Computed values

wurtzite gallium(III) nitride [#186], Zn_Ga-Mn_Ga associate, charge +1, spin 1, about Cs symmetry, nucleus: Ga with 4 N at 1.92 to 2.03 Å, 3.2 Å from the atom with the most spin, mean of 2 alike
functional: DD-PBE0 on HSE06 geometries
remark: the isotropic part lacks core polarization
gallium-69 contact hyperfine constant: 24.1 MHz
⁶⁹Ga anisotropic hyperfine parameter b (A∥ = a + 2b): 2.04 MHz

N vacancy near the interface of Si₃N₄ on the polar faces of GaN, a-Si₃N₄/GaN(0001̄) N-face, interface 2, 1.4 Å into the a-Si₃N₄
functional: HISS
remark: one site in one model; the same calculation in HSE06 missed its lab check
+1/-1 trap level above the GaN valence band edge: 3.11 eV

m-hafnium dioxide, Y_Hf-Sn_Hf associate, charge 0, spin 1/2, about C1 symmetry, nucleus: O with 3 Hf at 2.16 to 2.20 Å and 1 O at 2.23 Å, with the most spin
functional: DD-PBE0 on HSE06 geometries
¹⁷O A_iso: -53.9 MHz
A_dip(¹⁷O) (A∥ = A_iso + 2A_dip): -93.8 MHz
eQV_zz/h at the ¹⁷O nucleus: -9.60 MHz
spin-up minus spin-down electron count in the atom's Voronoi cell: 0.584 electrons

zinc-blende SiGe [#216], point defect Ag_Si, an ordered alloy, charge +1, spin 1, about Cs symmetry, nucleus: Si with 4 Ge at 2.40 Å, 10.05 Å from the atom with the most spin, mean of 2 alike
functional: DFT-HSE06
spin-up minus spin-down electron count in the atom's Voronoi cell: 0.016 electrons
integrated s spin density inside the atomic PAW sphere: 0.001 electrons
p contribution to the site's PAW-sphere spin magnetisation: 0.007 electrons
atomic d spin population ρd (PAW sphere): 0.001 electrons

ZB indium(III) phosphide, point defect Ru_In, total spin moment of 0 μB in the +1 charge state and 1 μB in the 0 charge state
functional: DFT-HSE06
remark: from an extrapolated curve; such barriers missed their lab check, and real ones can be far lower
classical activation energy for electron capture at charge +1, from the CC diagram: 0.13 eV

amorphous InGaZnO4, Ga atom (bonded to 5 O; 3.53 Å from the defect) at an O vacancy with one H 4.1 Å away (charge -1; as H on metal; the missing O was bonded to 2 Ga and 1 Zn; the metals nearest to the vacant site are In at 2.0 Å, In at 2.1 Å, In at 2.4 Å, Ga at 2.8 Å and Ga at 3.5 Å)
functional: HSE06 on r2SCAN geometries
remark: such values missed their lab check; a learned potential made the glass; it may ionize in a larger cell; metals trap two of the electrons, and in HSE06 such forms are almost never as stable as charge +1
C_Q (e²qQ/h) of ⁷¹Ga: 30.8 MHz

amorphous In2O3, O atom (bonded to 3 In; 3.80 Å from the defect) at an O vacancy (charge +2; the missing O was bonded to 3 In; nearest metals In at 2.3 Å, In at 2.4 Å, In at 3.3 Å, In at 3.4 Å and In at 4.0 Å)
functional: DFT-r2SCAN
remark: not checked against measurements; a learned potential made the glass; includes a lasting rearrangement of the glass; without the cell's charged background, about 0.2 eV higher per unit of positive charge; with the core hole its sign may differ
initial-state ΔBE(O 1s) vs. the O mean in the defect-free film: -0.26 eV
initial-state O 1s core-level binding energy shift relative to the same atom in the defect-free structure: -0.31 eV

amorphous phase of GeSe₂, reaction Ge-Se + HF → Ge-F + H-Se of one molecule with one Ge-Se bond, site selected as typical, Ge–Se distance 2.41 Å, first shell of 4 Se for the attacked Ge and 2 Ge for the leaving Se, Ge–Se–Ge = 103°
functional: transition-state theory on r2SCAN+rVV10
remark: not checked against measurements; a learned potential made the glass; may be several orders of magnitude too high; rough, as the saddle's unstable mode wasn't resolved; a higher saddle may lie on the way; no tunnelling or back reaction
log10 of the reaction rate constant k in s⁻¹ at 25 °C, starting from the molecular precursor state beside the bond: -7.9

baddeleyite (zirconium oxide), N_O-Cl_O associate, charge +1, spin 1/2, on the O site with 3 Zr at a mean 2.09 Å and the O site with 3 Zr at a mean 2.09 Å, about C1 symmetry, nucleus: O with 4 Zr at 2.19 to 2.31 Å, 2.89 Å from the atom with the most spin
functional: PBEsol on HSE06 geometries
remark: this charge is never the stable one
¹⁷O A_iso: -5.61 MHz
A_dip(¹⁷O) (A∥ = A_iso + 2A_dip): -3.23 MHz
eQV_zz/h at the ¹⁷O nucleus: 0.75 MHz
spin-up minus spin-down electron count in the atom's Voronoi cell: 0.021 electrons

Al₇BN₈ [#8], point defect Cr_B, ordered phase of the alloy
functional: DFT-HSE06
remark: the carriers may be the host's own; a charge may not be stable; this method missed its lab check
lowest stable charge state: -2 e

rutile germanium oxide [#136], point defect Pd_Ge, charge -1, spin 1/2, about C2h symmetry, nucleus: O with 3 Ge at 1.84 to 1.90 Å, 4.4 Å from the atom with the most spin, mean of 2 alike
functional: DFT-HSE06
p contribution to the site's PAW-sphere spin magnetisation: 0.008 electrons

molybdenum mononitride (MoN) [#62], point defect Ge_Mo
functional: optB86b-vdW on r2SCAN geometries
remark: not checked against measurements; the perfect host can distort, which makes this less sure
heat of solution of germanium (references: bulk Ge and bulk Mo): 3.44 eV

Ta₄N₅ [#87], point defect Sc_Ta, chemical potentials bounded by the elemental phases or spontaneous vacancy formation, competing compounds not considered
functional: optB86b-vdW on r2SCAN geometries
remark: not checked against measurements
solution energy of Sc under Ta-rich conditions, relative to bulk Sc: -1.78 eV
solution energy of Sc under N-rich conditions, relative to bulk Sc: -4.33 eV

first-order saddle point on the gas-phase protolysis pathway from Ti(CH₃)Cl₃ + HI to Ti(CH₃)Cl₂I + HCl, on the singlet potential energy surface
functional: ωB97X-D3(BJ)
forming H–Cl bond length: 1.70 Å
forming-bond H-Cl Mayer BO: 0.29

Cr(CO)₄(NH₃)(g) dissociating to Cr(CO)₄(g) and NH₃(g)
functional: ωB97M-V//ωB97X-D3(BJ)
remark: not checked against measurements
BDE at 0 K: 1.28 eV

(Zn, H) co-doped rutile TiO₂ (1 Ti-site Zn and 2 interstitial H in 16 f.u.), lowest-energy configuration found, relaxed to zero stress, space group P1, parent rutile axes with a ≤ b
functional: DFT-PBEsol
remark: not checked against measurements; the rutile cell can't hold a distortion that may lower it; functionals disagree on whether it's polar; the cell is polar, so this may be a frozen ferroelectric's response; undoped rutile TiO2 comes out much too soft; includes local shifts around the defects
ionic polarisation (point-charge model, formal valences): 1.7 μC/cm²

amorphous In-Ga-Zn oxide (In:Ga:Zn = 2:3:1), O atom (bonded to 1 In and 2 Ga; 3.51 Å from the defect) at an O vacancy (charge +2; the missing O was bonded to 4 In; nearest metals In at 2.2 Å, In at 2.4 Å, In at 2.6 Å, Ga at 2.7 Å and In at 2.8 Å)
functional: HSE06 on r2SCAN geometries
remark: such values missed their lab check; a learned potential made the glass; the sign means little, as η is near 1
¹⁷O NMR quadrupolar coupling parameter C_Q: 4.31 MHz

elemental iron (Fe) [#229], pure shear stress on the (123) plane in the [1̄1̄1] direction
functional: DFT-PBEsol
cell magnetic moment M_tot (1 atoms, 17.5% shear strain): 2.18 μ_B
cell magnetic moment M_tot (1 atoms, 18.7% shear strain): 2.18 μ_B
cell magnetic moment M_tot (1 atoms, 21% shear strain): 2.19 μ_B
cell magnetic moment M_tot (1 atoms, 24.5% shear strain): 2.21 μ_B

atomistic model 4 of SiO₂ on the basal planes of 4H-SiC, C atom (bonded to 2 H at 1.09 to 1.10 Å and 2 C at 1.61 Å; bonded to the added H; 0.5 Å into the 4H-SiC from the interface at the Si face (0001) of 4H-SiC) at a regular C-C bond with added 2 H (charge 0; 0.6 Å into the 4H-SiC from the interface at the Si face (0001) of 4H-SiC) in a stack
functional: r2SCAN ΔSCF on HSE06 geometries
remark: atoms' shifts narrowly missed their lab check; one small model of the interface; the named bond stays whole, and another breaks
ΔBE (C 1s, same atom, with defect minus without): -0.44 eV

bare amorphous Al2O3, surface Al atom (bonded to 3 O, and to C of the adsorbate; level with the adsorbate-free surface's top heavy atom) beside intact adsorbed InMe3, coverage 0.90 per nm²
functional: HSE06 ΔSCF on r2SCAN+rVV10 geometries
remark: its lab check passed, but had no case like this; one small patch, and a learned potential made the glass; partly dissociated, with a bond stretched by over 18%; its calibration, in a metal, may not carry over; at best metastable, as a reacted form is lower
Al 2p3/2 core-level binding energy (CLBE, from the surface's pre-adsorption vacuum level, aligned to one measured peak): 78.74 eV

amorphous In-Ga oxide (In:Ga = 1:5), Ga atom (bonded to 4 O at 1.82 to 1.91 Å), defect-free, quenched sample 6
functional: r2SCAN with semicore states
remark: such values missed their lab check; a learned potential made the glass
C_Q (e²qQ/h) of ⁷¹Ga: -11.0 MHz

O-precovered Ru(0001) (0.25 ML, hcp sites, 2×2), surface Ru atom (bonded to 9 Ru, and to O of the adsorbate; 1.2 Å below the adsorbate-free surface's top heavy atom) beside intact adsorbed Si(nPr)(OMe)3, θ = 0.57 nm⁻²
functional: RPBE ΔSCF on r2SCAN+rVV10 geometries
remark: its lab check passed, but had no case like this
Ru 3d5/2 core-level binding energy relative to EF (calibrated against one experimental peak): 279.64 eV
Ru 3d5/2 binding energy shift relative to the substrate peak: -0.36 eV

reaction H2* → 2 H* on Si-terminated PtSi(011) (axes b < a < c) precovered with 6.3 Cl per nm², surface cell area 1.58 nm²
functional: r2SCAN+rVV10//rev-vdW-DF2
remark: the same calculation in rev-vdW-DF2 missed its lab check on clean surfaces' barriers; the surface itself rearranges
transition-state energy relative to the adsorbed reactant: 0.57 eV
activation energy of the reverse reaction from the separately adsorbed products: 0.73 eV
ETS − E(gas-phase reactant): 0.54 eV
change in apparent activation energy relative to the clean surface, both measured from the gas phase: 0.28 eV

Si₂Cl₆(ads) → SiCl₂SiCl₃(ads) + Cl(ads) on Si-terminated IrSi(011), axes b < a < c, at an Ir precoverage of 19.1 nm⁻², surface cell area 1.57 nm²
functional: RPBE//rev-vdW-DF2
remark: the surface itself rearranges; the saddle is mainly another motion than the bond's breaking; it binds differently on the clean surface
change in apparent activation energy relative to the clean surface, both measured from the gas phase: -0.53 eV

GaAs [F-43m], Te on As's site at the As core of the Frank partial of vacancy type, Burgers vector 1/3⟨111⟩, line along ⟨110⟩, fault plane (111), lowest core structure found, one defect per 16.0 Å of line
functional: HSE06 on r2SCAN geometries
remark: the same calculation in r2SCAN missed its lab check in Si; includes the potential of a charged line, which depends on the cell
defect–dislocation interaction energy, attraction counted as positive, Fermi energy 0.26 eV above the valence band edge: 0.64 eV
defect–dislocation interaction energy, attraction counted as positive, Fermi energy 1.22 eV above the valence band edge: 1.44 eV

ML TaOCl₂ (structure type: NbOI₂), polar input structure, geometry optimized
functional: DFT (LDA)
remark: not checked against measurements; it has no polar well
vacuum-aligned VBM (upper-side vacuum): -5.764 eV
E_CBM − E_vac (top side): -5.026 eV

amorphous In-Zn-O with In:Zn = 1:1, O atom (neighbours Zn at 1.99 Å (which has 4 O), Zn at 2.01 Å (3 O), In at 2.10 Å (4 O), Zn at 2.32 Å (4 O); 2.94 Å from the defect) at interstitial H (charge -1; as H on metal; nearest metals Zn at 1.6 Å, In at 2.0 Å, In at 2.7 Å, Zn at 2.7 Å and Zn at 2.8 Å)
functional: HSE06 on r2SCAN geometries
remark: such values missed their lab check; a learned potential made the glass; usually not the lowest form at this charge; includes a lasting rearrangement of the glass
¹⁷O NMR quadrupolar coupling parameter C_Q: 4.01 MHz
asymmetry ηQ of the quadrupole coupling tensor: 0.40

the gas-phase dissociation CrCp(CO)(NO)⁻ → CrCp(CO) + NO⁻
functional: ωB97M-V//ωB97X-D3(BJ)
remark: not checked against measurements; spin-contaminated
0 K dissociation energy: 2.66 eV

La atom occupying an Ti site in amorphous Ti₃₈B₂₅N₃₇, unweighted average over sites
functional: PBEsol on r2SCAN geometries
remark: not checked against measurements; a learned potential made the glass
site-substitution energy against elemental bulk La and Ti: 2.09 eV

the reaction N2H4* → NH2NH* + H* on Mo(321) precovered with 2.4 (Cp) per nm², 1.67 nm² cell
functional: harmonic transition-state theory on rev-vdW-DF2
remark: this method missed its lab check on clean surfaces' barriers; the layer has a lower arrangement that the search missed; any barrier to entering the layer is left out
log10 of the reactive sticking probability at 300 °C, assuming no blocking by the layer: 0.0

α-quartz SiO₂(101̄0) with a vicinal silanol density of 7.6 nm⁻², etch step (*O)3SiF + Cl2(g) → (*O)2SiClF + *OCl (Cl2 breaking the Si-O back bond), 1.31 nm² surface cell
functional: HSE06-D3(BJ)//r2SCAN+rVV10
remark: not checked against measurements; the reference surface relaxed to a lower form
ΔE_ads prior to reaction (< 0 when bound): -0.32 eV
reaction energy ΔEr (product relative to isolated reactants): 2.51 eV
E(product) − E(separated reactants) at the best site found: 1.79 eV

rhombohedral YOF [R-3m], Sr on Y's site
functional: DFT-r2SCAN
nearest-neighbour Sr–O distance, charge state +1: 2.37 Å
strontium displacement from the lattice site in the +1 charge state: 0.07 Å
nearest-neighbour Sr–F distance, charge state 0: 2.38 Å
strontium displacement from the lattice site in the 0 charge state: 0.18 Å